| compound | symmetry | system | functional | remark | result |
|---|---|---|---|---|---|
| gas-phase reaction [B(tBu)3]2 → 2 B(tBu)3 | - | - | PBE0-D3(BJ) | not checked against measurements; the dimer is a loose pair | dissociation enthalpy (T = 298 K) 19.6 kJ mol⁻¹; reaction entropy ΔSr (298 K, 1 bar) 185 J/(mol K) |
| fluorite calcium difluoride | - | vacancy on the fluorine sublattice (VF), charge +1, atom: F with 4 Ca at 2.30 to 2.50 Å, 2.5 Å from the defect | PBEsol ΔSCF on r2SCAN geometries | such values missed their lab check, which had only other elements | F 1s binding energy shift with respect to the pristine bulk 0.63 eV |
| O_i in a-In-Zn-O (In:Zn = 1:5) | - | at a site where it rests at charge 0 as a peroxide ion, with O bonded to In at 2.16 Å, In at 2.21 Å, and O bonded to Zn at 1.97 Å, Zn at 2.00 Å | HSE06 hybrid DFT | a learned potential made the glass; not checked against measurements, and a related check on crystals missed; one site in one model | (0/-2) charge transition level above the VBM 1.21 eV |
| cluster of 3 Pt atoms on Ru(0001) | - | lowest form found, unreacted with the surface | r2SCAN+rVV10 | this method missed its lab check | average adatom–adatom binding energy per atom of the cluster, isolated-adatom reference (positive = attractive) 0.28 eV; E_(N−1) + E1 − EN (adsorbed clusters and isolated adatom) 0.60 eV; energy per atom relative to the bulk metal 0.25 eV; cohesive energy per atom of the adsorbed cluster, including its bonding to the surface, vs. free atoms (positive = bound) 5.86 eV |
| gas-phase fragmentation of the VOBr⁻ anion to O⁻ and neutral VBr | - | - | ωB97M-V//ωB97X-D3(BJ) | not checked against measurements; unsure, as CCSD(T) disagrees | dissociation energy at 0 K 6.57 eV |
| α-tin(II) oxide | - | potassium dopant on a tin site (KSn) | r2SCAN+rVV10 | - | Q_Bader(K), q = -1 0.78 e |
| 3C-carborundum | - | silicon self-interstitial (Si(i)), 3C polytype, charge +1, spin 1/2, about Cs symmetry, nucleus: C with 4 Si at 1.85 to 1.90 Å, 4.25 Å from the atom with the most spin, mean of 2 alike | DD-PBE0 on HSE06 geometries | this charge is never the stable one; the state is in doubt | ¹³C isotropic hyperfine parameter a_iso 32.9 MHz; dipolar ¹³C hyperfine coupling constant T (A∥ = a_iso + 2T) 1.92 MHz; atomic spin population (Voronoi partitioning) 0.021 electrons |
| Al(C2H5)I2/γ-TiAl(110) (Al-terminated) | - | - | detailed balance with unit sticking on RPBE//rev-vdW-DF2 | the same calculation in rev-vdW-DF2 missed its lab check on binding energies; some starts fell apart, so it may be short-lived | log10 k_des(200 °C) in s⁻¹ 8.2; log10 k_des(300 °C) in s⁻¹ 9.8; log10 k_des(400 °C) in s⁻¹ 10.9 |
| amorphous Ta2O5 with 4.7 OH/nm² | - | reaction O-H* + Hf(NMe2)4 → O-Hf(NMe2)3* + HNMe2 (Hf(NMe2)4 = tetrakis(dimethylamido)hafnium) at a full inhibitor layer of (dimethylamino)trimethylsilane (bound by SiMe3(NMe2) + H* → SiC3H9* + C2H7N; 3.9 per nm²), less one molecule per cell,, 1.27 nm² cell, gas at 10 Pa | transition-state theory on ωB97M-V//r2SCAN+rVV10 | not checked against measurements; an unconfirmed saddle; one patch of a glass that a learned potential made; the slab has a lower form; with estimated vibrations | log10 of the net turnover frequency in s⁻¹ at 150 °C, neglecting competing reactions -0.7; log10 of the net turnover frequency in s⁻¹ at 250 °C, neglecting competing reactions -1.6; log10 of the net turnover frequency in s⁻¹ at 350 °C, neglecting competing reactions -2.2 |
| wurtzite AlN with Gd on 25% of the cation sites | - | stress-free, one quasi-random Al36Gd12N48 cell, uniform polarization reversal through the layered hexagonal structure | r2SCAN meta-GGA | - | switched charge density along c divided by two (Ps) 113.9 μC/cm2 |
| Fe–Bi pair (neutral atoms, isolated) | - | lowest electronic state found | scalar-relativistic r2SCAN | - | ΔE from the lowest to the next-lowest electronic configuration found at R = 2 Å 0.02 eV; ΔE from the lowest to the next-lowest electronic configuration found at R = 2.2 Å 0.09 eV; ΔE from the lowest to the next-lowest electronic configuration found at R = 2.4 Å 0.09 eV |
| Si-F hydrolysis of Si(OSiH3)3-F (fluorinated SiO2 cluster model, aqueous, NH3-assisted) | - | 3 further explicit waters, etchant at 1 mol/L, associative path | PBE0-D3(BJ)/SMD//B3LYP-D4 | this method missed its lab check | Gibbs free energy of association of the separated reactants into the reactant complex at 25 °C 31.4 kJ mol⁻¹; ΔG of TS1 for Si-O bond formation at 25 °C with respect to the separate reactants 51.9 kJ mol⁻¹; ΔG of the first intermediate (adduct) vs. separated reactants at 25 °C 40.4 kJ mol⁻¹; relative Gibbs energy of the adduct INT2 (25 °C, separated reactants as zero) 15.7 kJ mol⁻¹; Gibbs free energy of TS3 (Si-F bond cleavage) relative to the separated reactants at 25 °C 30.0 kJ mol⁻¹; G(product complex) − G(separated reactants) at 25 °C -3.6 kJ mol⁻¹ |
| amorphous In-Zn oxide (In:Zn = 1:3) | - | O atom (bonded to 1 In and 3 Zn at 1.98 to 2.18 Å), defect-free, quenched sample 1 | r2SCAN meta-GGA | such values missed their lab check; a learned potential made the glass | ¹⁷O quadrupole coupling C_Q (eQV_zz/h) 2.26 MHz; η (EFG) 0.38 |
| fluorinated monoclinic HfO2(001), with 7.6 bridging F per nm² | - | surface Hf atom (bonded to 4 O and 2 F, and to Cl of the adsorbate; 1.1 Å below the adsorbate-free surface's top heavy atom) beside intact adsorbed HfCl4, coverage 0.95 per nm² | HSE06 ΔSCF on r2SCAN+rVV10 geometries | its lab check passed, but had no case like this; one of several forms of this termination; the surface is metastable, as it has a lower form; its calibration, in a metal, may not carry over; less sure for a transition metal in a compound | Hf 4f7/2 binding energy (referenced to the vacuum level of the adsorbate-free surface, calibrated to one measured line) 23.07 eV |
| clean NiSi(010) (Pnma setting, b the shortest axis) | - | Si atom (in Cl2HSi; bonded to H and 2 Cl, and to Si of the surface) of reacted SiHCl3 (split into Cl2HSi (on Ni and Si) and Cl (on Si)), coverage 0.89 per nm² | PBEsol ΔSCF on r2SCAN+rVV10 geometries | not checked against measurements; the thin slab distorts; the surface is metastable, as it has a lower form; other products may be lower | work-function-corrected Si 2p3/2 binding-energy shift (φ of the adsorbate-free surface added) relative to Si coordinated by H and 3 Cl in the free SiHCl3 molecule -3.31 eV |
| AlH3I on the Al-terminated (110) surface of Al3Ti | - | - | rev-vdW-DF2 | this method missed its lab check; some starts fell apart, so it may be short-lived | E_form (ref. Al(s), HI(g), H2(g)) -2.17 eV |
| As–Rb pair (neutral atoms, isolated) | - | lowest electronic state found, relative to the separate atoms | scalar-relativistic CCSD(T) | not checked against measurements | interaction potential at an internuclear distance of 0.4 Å 3710.9 eV; interaction potential at an internuclear distance of 0.45 Å 2644.9 eV; interaction potential at an internuclear distance of 0.5 Å 1948.5 eV; interaction potential at an internuclear distance of 0.6 Å 1097.1 eV; interaction potential at an internuclear distance of 0.7 Å 613.9 eV; interaction potential at an internuclear distance of 0.8 Å 368.5 eV |
| (0001)-oriented α-Al2O3 with a hydroxylated surface, 15.3 bridge-bonded OH per nm² | - | reaction O-SiMe3* + NH3 → O-H* + SiMe3(NH2) (inhibitor's displacement; following O-H* + SiMe3(NMe2) → O-SiMe3* + HNMe2; the grafted Si is bonded to one O of the surface), 1.37 nm² cell | transition-state theory on rev-vdW-DF2//r2SCAN+rVV10 | not checked against measurements | log10(rate/s⁻¹) per free site from the gas at 1 Torr, 100 °C -21.4; log10(rate/s⁻¹) per free site from the gas at 1 Torr, 200 °C -16.5; log10(rate/s⁻¹) per free site from the gas at 1 Torr, 300 °C -13.3; log10(rate/s⁻¹) per free site from the gas at 1 Torr, 400 °C -11.1; log10[k(100 °C)/s⁻¹], starting from the adsorbed state -16.7; log10[k(200 °C)/s⁻¹], starting from the adsorbed state -10.7 |
| bare Co(0001) | - | ordered monolayer of the phosphonic acid C12H27O3P (R-PO(OH)2 → RPO3H* + ½ H2, R = dodecyl) | r2SCAN+rVV10 on rev-vdW-DF2 geometries | this kind of calculation missed its lab check | surface coverage that minimizes the energy per molecule (out of 3.17, 3.81 and 4.76) 3.81 molecules/nm² |
| orthorhombic HfO2 (Pbcn, nonpolar) with cation substitution levels of 6.25% Al and 3.12% Ce and a compensating O-site vacancy fraction of 1.56% | - | stress-free, one quasi-random Hf29Al2CeO63 cell | r2SCAN+rVV10 | not checked against measurements | energy difference from the polar Pca2_1 phase, E − E(Pca2_1) 55.7 meV per formula unit |
| the aqueous equilibrium [LaF4(H2O)3]⁻ ⇌ [LaF4(OH)]²⁻ + 2 H2O + H⁺ | - | - | ωB97M-V/C-PCM//B3LYP-D4 with no outer waters and a literature proton hydration energy | the same calculation in ωB97M-V/SMD missed its lab check | acidity constant pK_a at 25 °C 15.0 |
| amorphous InGaZnO_x (In/Ga/Zn molar ratio 1/2/1) | - | O atom (bonded to 2 In and 1 Ga; 3.71 Å from the defect) at an O vacancy (charge +2; the missing O was bonded to 1 In and 2 Ga; nearest metals In at 1.8 Å, Ga at 1.9 Å, Ga at 2.2 Å, Ga at 3.5 Å and Zn at 3.7 Å) | HSE06 on r2SCAN geometries | such values missed their lab check; a learned potential made the glass; includes a lasting rearrangement of the glass | ¹⁷O quadrupole coupling C_Q (eQV_zz/h) 5.32 MHz |
| H-covered Si(110) surface, apart from the reacting sites | - | reaction SiH2Cl2(g) → SiH2Cl* + Cl* (dissociative adsorption; SiH2Cl goes to the Ge atom and Cl to the Si atom) at two bonded surface atoms (bare Si and bare Ge), 1.25 nm² cell | transition-state theory on HSE06-D3(BJ)//r2SCAN+rVV10 with a ωB97M-V cluster correction | r2SCAN+rVV10 missed its lab check on barriers | log10(rate/s⁻¹) per free site from the gas at 1 Torr, 400 °C 2.1; log10(rate/s⁻¹) per free site from the gas at 1 Torr, 600 °C 1.9; log10(rate/s⁻¹) per free site from the gas at 1 Torr, 800 °C 1.8; log10(rate/s⁻¹) per free site from the gas at 1 Torr, 1000 °C 1.7; log10[k(400 °C)/s⁻¹], starting from the adsorbed state 9.8; log10[k(600 °C)/s⁻¹], starting from the adsorbed state 10.2 |
| Y,Sc-codoped polar orthorhombic (Pca2_1) ZrO2 with Y on 6.25% and Sc on 6.25% of the cation sites and compensating vacancies on 3.12% of the O sites | - | stress-free, one quasi-random Zr28Y2Sc2O62 cell | r2SCAN+rVV10 | not checked against measurements; a more distorted form of the stress-free polar phase is lower | direction-averaged optical permittivity 4.90 |
| aluminum at the (110) twist boundary (Σ3) of bcc molybdenum | - | 1.19 solute atoms per nm² | RPBE | the same calculation in r2SCAN missed its lab check; the solute's site lies off the boundary plane | ΔE_seg of the lowest-energy segregation site vs. the most stable bulk Mo site (negative = favourable) 0.03 eV |
| layered hexagonal (held flat) Ga0.75Sc0.25N with B on 2.08% of the cation sites | - | stress-free, one quasi-random Ga35Sc12BN48 cell | r2SCAN meta-GGA | not checked against measurements | energy above the wurtzite phase 270.0 meV per formula unit |
| Zn substituting for Ru at the Σ3 (112)[1-10] symmetric tilt grain boundary in CsCl-type RuAl | - | one solute atom per 0.87 nm² | DFT (PBEsol) | not checked against measurements | Δ(2γ_int) per solute atom in the Rice-Wang model, solute at its most stable site on either fracture surface (negative = embrittling) -1.42 eV |
| scandium trialuminide | No. 221 | randomly located hydrogen interstitial defects (H_i), 5.8 per 100 lattice sites, begun on the site that a learned potential chose, atoms at rest, averaged over directions | r2SCAN + Kubo-Greenwood on PBEsol geometries | not checked against measurements; the interstitials may not be on their most stable site; another site could change it twofold or more | ρ_res 22.4 μΩ-cm; concentration-normalised residual resistivity of the defects 3.9 μΩ cm per % of sites |
| Gd,Sc-codoped polar orthorhombic (Pca2_1) Hf0.5Zr0.5O2 with Gd on 3.12% and Sc on 3.12% of the cation sites and compensating vacancies on 1.56% of the O sites | - | stress-free, one quasi-random Hf15Zr15GdScO63 cell, uniform polarization reversal with oxygen crossing the cation planes, through Pbcm | r2SCAN+rVV10 | 4f levels left out | volume per cation at the transition state 32.94 Å³; theoretical bandgap (at the transition state) 3.70 eV |
| (101)-oriented alpha-cristobalite SiO2 with 4.9 Q3 Si-OH surface sites per nm² | - | band of the Si-O stretch of O bonded to Hf and Si (mixed with the Hf-O stretch of O bonded to Hf and Si; one mode per cell) at the reacting site after the step O-H* + HfCl4 → O-HfCl3* + HCl, 1.6 nm² cell | r2SCAN+rVV10 | not checked against measurements; the product may have lower forms | IR intensity per cell with the field normal to the surface 360 km/mol |
| amorphous indium-zinc oxide (5:1 In:Zn) | - | O atom (bonded to 4 In; 3.32 Å from the defect) at an O vacancy (charge 0; the missing O was bonded to 4 In; nearest metals In at 2.0 Å, In at 2.1 Å, In at 2.3 Å, In at 2.4 Å and In at 3.5 Å) | r2SCAN meta-GGA | not checked against measurements; a learned potential made the glass; it may ionize in a larger cell; with the core hole its sign may differ | initial-state oxygen 1s core-electron binding energy minus its mean value in the film without defects -0.06 eV; O 1s BE shift (initial state only, same atom, defective minus pristine) -0.05 eV |
| interstitial H2 molecule in 4:1:1 amorphous In-Ga-Zn oxide (ratio In:Ga:Zn) | - | mean over sites beside voids | HISS + transition-state theory with r2SCAN prefactors | a learned potential made the glass; not checked against measurements | decimal logarithm of the per-second rate of the lowest-barrier step from H2 to a metal-bonded H plus a hydroxyl group at 100 °C, charge 0 5.1; decimal logarithm of the per-second rate of the lowest-barrier step from H2 to a metal-bonded H plus a hydroxyl group at 250 °C, charge 0 7.1; decimal logarithm of the per-second rate of the lowest-barrier step from H2 to a metal-bonded H plus a hydroxyl group at 400 °C, charge 0 8.2 |